r²SCAN gives IrMnNiSnV4 (space group P1) a calculated density of 9.10 g/cc, an energy above the lowest-energy combination of other phases of 74 meV atom⁻¹, a cohesive energy (E_coh) of 4.94 eV per atom and a total DOS at the Fermi energy of 0.53 per eV per atom.